compound & case & method & remark & result \\
\hline
the reaction Mo(NH)Br4* → Mo(NH)Br3* + Br* on Mo/N-terminated β-Mo2N(001) & - & harmonic transition-state theory on RPBE//rev-vdW-DF2 & the program warned about an electronic state & log10 of the reverse rate constant in s⁻¹ at 300 °C, per site at unit coverages 4.1 \\
surface reaction Ti(CH$_3$)Br$_3$_ads + H_ads → TiBr$_3$_ads + CH$_4$_ads on Al-terminated Al$_3$Ti(110) & - & harmonic transition-state theory on rev-vdW-DF2 & this method missed its lab check on barriers; the program warned about an electronic state & log10 of the reverse rate constant in s⁻¹ at 300 °C, per site at unit coverages 0.3 \\
Zn(C$_2$H$_5$)$_2$F* + MoF$_4$* → Mo(C$_2$H$_5$)F$_4$* + Zn(C$_2$H$_5$)F* on Mo(110) & - & harmonic transition-state theory on optB88-vdW//rev-vdW-DF2 & the same calculation in rev-vdW-DF2 missed its lab check on barriers; the barrier may be far too high, as the path may not begin at the reactant's lowest pose; only an estimate, as no saddle converged & log10 of the reverse rate constant in s⁻¹ at 300 °C, per site at unit coverages 4.8 \\
reaction H2* → 2 H* on Ru(0001) precovered with 2.9 tmm per nm² & 1.02 nm² cell, tmm: trimethylenemethane & harmonic transition-state theory on optB88-vdW//rev-vdW-DF2 & the same calculation in rev-vdW-DF2 missed its lab check on clean surfaces' barriers & log10 of the reverse rate constant in s⁻¹ at 300 °C, per site at unit coverages 8.3; log10 of the reactive sticking coefficient at 300 °C, neglecting site blocking by the layer -0.7 \\
the reaction SiBr3CH3* → SiBr3* + CH3* on Si-terminated tetragonal MoSi2(112) & - & harmonic transition-state theory on RPBE//rev-vdW-DF2 & - & log10 of the reverse rate constant in s⁻¹ at 300 °C, per site at unit coverages -10.6; log10 of the reactive sticking probability at 300 °C -20.3 \\
the reaction SiH4* → SiH3* + H* on Ni/Si-terminated NiSi(111) precovered with 1.3 (Cp) per nm² & 1.54 nm² cell & harmonic transition-state theory on rev-vdW-DF2 & this method missed its lab check on clean surfaces' barriers; the barrier may be too low, as DFT didn't follow the whole path & log10 of the reverse rate constant in s⁻¹ at 300 °C, per site at unit coverages 0.4; log10 of the reactive sticking coefficient at 300 °C, neglecting site blocking by the layer -1.5 \\
reaction Al(hfac)Cl2* → AlCl2* + hfac* on Al-terminated θ-CuAl2(001) & hfac: hexafluoroacetylacetonate & harmonic transition-state theory on rev-vdW-DF2 & this method missed its lab check on barriers; the surface itself rearranges; DFT didn't follow the whole path & log10 of the reverse rate constant in s⁻¹ at 300 °C, per site at unit coverages 4.2 \\
WOCl$_3$(ads) → WOCl$_2$(ads) + Cl(ads) on Si-terminated tetragonal WSi$_2$(112) & - & harmonic transition-state theory on RPBE//rev-vdW-DF2 & - & log10 of the reverse rate constant in s⁻¹ at 300 °C, per site at unit coverages 2.7 \\
loss of one H atom from adsorbed SiH$_3$N(CH$_3$)$_2$ to the surface, forming SiH$_2$N(CH$_3$)$_2$* and H*, on Si-terminated NiSi$_2$(111) & - & harmonic transition-state theory on RPBE//rev-vdW-DF2 & - & log10 of the reverse rate constant in s⁻¹ at 300 °C, per site at unit coverages 5.7; log10 of the reactive sticking probability at 300 °C -10.8 \\
decomposition of surface-bound CH$_3$CH$_2$OH to surface-bound CH$_3$CHOH and H on Rh(111) with 9.9 coadsorbed CO per nm² & lateral cell area: 1.01 nm² & harmonic transition-state theory on r²SCAN+rVV10//rev-vdW-DF2 & the same calculation in rev-vdW-DF2 missed its lab check on clean surfaces' barriers; includes a transfer of charge that depends on the cell, and is probably overstated; the barrier may be too high, as the path starts above the reactants' lowest state; the barrier may be too low, as DFT didn't follow the whole path; the slab's lower magnetic state isn't used & log10 of the reverse rate constant in s⁻¹ at 300 °C, per site at unit coverages 6.3 \\
loss of one I atom from adsorbed SiI$_4$ to the surface, forming SiI$_3$* and I*, on Si-terminated TaSi$_2$(10$\bar{1}$2) & - & harmonic transition-state theory on rev-vdW-DF2 & this method missed its lab check on barriers; the surface itself rearranges; it probably has a faster way to split & log10 of the reverse rate constant in s⁻¹ at 300 °C, per site at unit coverages -2.5 \\
fragmentation of adsorbed CH$_3$NH into CH$_3$ and NH adspecies on Si-terminated TiSi$_2$(111), Strukturbericht C54 & - & harmonic transition-state theory on optB88-vdW//rev-vdW-DF2 & the same calculation in rev-vdW-DF2 missed its lab check on barriers; a lower minimum than the products' lies just after the saddle & log10 of the reverse rate constant in s⁻¹ at 300 °C, per site at unit coverages -4.7 \\